{"compound": "homogeneous gas reaction in which IrF6 and BH3 swap ligands to yield IrHF5 and BH2F", "method": "ωB97M-V//ωB97X-D3(BJ)", "remark": "not checked against measurements; DFT didn't confirm the whole path; strong spin-orbit coupling is left out", "transition-state enthalpy at 298 K (relative to the separated reactants, quartet path, step 2 of 2) [kJ/mol]": -48.1}
{"compound": "homogeneous gas reaction in which MoF6 and AlCl3 swap ligands to yield MoClF5 and AlCl2F", "method": "PBE0-D3(BJ)//ωB97X-D3(BJ) (ωB97X-V for some structures)", "remark": "not checked against measurements", "enthalpy of the singlet transition state for step 1 of 2 relative to the separated reactants at 298 K [kJ mol⁻¹]": -21.5}
{"compound": "the gas-phase addition MoO2I2 + BH3 → MoH(O)(BH2O)I2", "method": "ωB97M-V//ωB97X-D3(BJ)", "remark": "not checked against measurements; one step's saddle wasn't found in DFT", "enthalpy of the singlet transition state for step 2 of 2 relative to the separated reactants at 298 K [kJ mol⁻¹]": -68.7}
{"compound": "gas-phase ligand exchange Pt(acac)2 + Al(CH3)3 → Pt(acac)(CH3) + Al(acac)(CH3)2", "system": "acac: acetylacetonate", "method": "r2SCAN-D4//ωB97X-D3(BJ)", "remark": "not checked against measurements; DFT didn't confirm the whole path; part of the path wasn't followed, so the barrier may be higher", "activation enthalpy ΔH‡ at 298 K relative to separated reactants (singlet pathway) [kJ mol⁻¹]": -18.0}
{"compound": "homogeneous gas reaction in which RhF6 and AlCl3 swap ligands to yield RhClF5 and AlCl2F", "method": "PW6B95-D3(BJ)//ωB97X-D3(BJ)", "remark": "not checked against measurements; a lower saddle may exist", "transition-state enthalpy at 298 K (relative to the separated reactants, quartet path, step 2 of 2) [kJ/mol]": -164.1}
{"compound": "gas-phase ligand exchange Ir(acac)(CO)2 + Si2H6 → IrH(CO)2 + CH3C(O)CHC(CH3)OSiH2SiH3", "system": "acac: acetylacetonate", "method": "PBE0-D3(BJ)//ωB97X-D3(BJ)", "remark": "not checked against measurements", "enthalpy of the singlet transition state for step 1 of 2 relative to the separated reactants at 298 K [kJ mol⁻¹]": 62.0}
{"compound": "gas-phase oxygen transfer CoCp(CO) + N2O → CoOCp(CO) + N2", "method": "ωB97M-V//ωB97X-D3(BJ)", "remark": "this method missed its lab check on activation energies; part of the path wasn't followed, so the barrier may be higher", "enthalpy of the activated complex at 298 K relative to the separated-reactant asymptote (triplet route, elementary step 2 of 2) [kJ mol⁻¹]": 37.7}
{"compound": "gas-phase oxidative addition Rh(EtCp) + SiH2Cl2 → Rh(SiH2Cl)(EtCp)Cl", "method": "r2SCAN-D4//ωB97X-D3(BJ)", "remark": "the same calculation in ωB97M-V missed its lab check on activation energies", "enthalpy of the singlet transition state for step 2 of 2 relative to the separated reactants at 298 K [kJ mol⁻¹]": -162.3}